formula & space group & system & experiment & method & calculated lowest direct bandgap [eV] \\
\hline
LiAgP2S6 & #5 & -1% (010) biaxial strain & - & GGA-PBEsol & 1.494 \\
α-tungstic oxide & #129 & - & WO3 (P21/c): smallest direct gap 3.5 eV (direct optical gap, photoelectrochemical) & PW91 & 0.610 \\
CdZn5S4Se2 & #156 & uniaxial [1-100] strain of +1.6%, laterally clamped & - & HSE06@PBE & 2.194 \\
WMoO6 & #11 & -1% (001) biaxial strain & - & rVV10 & 2.033 \\